Computed values

Task: estimate the r2SCAN meta-GGA result for Cd3(BO3)2 [Pnnm].
Answer: theoretical density 5.83 g/cm³, ΔE vs. competing phases -11 meV atom⁻¹ and cohesive energy 4.89 eV per atom

Task: estimate the r²SCAN+D4 result for ScTe2 [P-3m1].
Answer: theoretical density 5.44 g/cm³ and density of states at the Fermi level 0.611 per eV per atom

Q: What does r2SCAN meta-GGA give for tetragonal Ir2Si2U [P4/nmm, #129]?
A: The theoretical density is 13.45 g/cm³, the ΔE vs. competing phases is 16 meV atom⁻¹, the cohesive energy is 6.77 eV per atom and the density of states at the Fermi level is 0.64 per eV per atom.

Q: What does r2SCAN meta-GGA give for cubic LiNb3O3 [Pm-3m, #221]?
A: The theoretical density is 7.03 g/cm³, the ΔE vs. competing phases is 199 meV atom⁻¹, the cohesive energy is 6.12 eV per atom and the density of states at the Fermi level is 0.55 per eV per atom.

Q: What does r²SCAN+rVV10 give for orthorhombic CaSi3Th [Cmmm, #65]?
A: The theoretical density is 5.12 g/cm³, the ΔE vs. competing phases is 143 meV atom⁻¹, the cohesive energy is 5.10 eV per atom and the density of states at the Fermi level is 0.47 per eV per atom.

Q: What does r2SCAN meta-GGA give for trigonal CuScSe2 [P3m1, #156]?
A: The theoretical density is 5.29 g/cm³, the ΔE vs. competing phases is 12 meV atom⁻¹ and the cohesive energy is 4.53 eV per atom.
As measured, CuScSe2 (trigonal, P-3) has a density of 5.39 g/cm³ (X-ray).

Q: What does r2SCAN meta-GGA give for orthorhombic MgRhSb [Pnma, #62]?
A: The theoretical density is 7.30 g/cm³, the ΔE vs. competing phases is 101 meV atom⁻¹, the cohesive energy is 3.74 eV per atom and the density of states at the Fermi level is 0.36 per eV per atom.

Task: estimate the r²SCAN+rVV10 result for orthorhombic SnTe [Pnma, #62].
Answer: theoretical density 6.35 g/cm³, ΔE vs. competing phases 13 meV atom⁻¹ and cohesive energy 3.26 eV per atom
Experiment gives SnTe (Fm-3m) a cohesive energy of 568 kJ/mol (heats of formation). Experiment gives SnTe (NaCl structure, Fm-3m) a density of 6.51 g/cm³.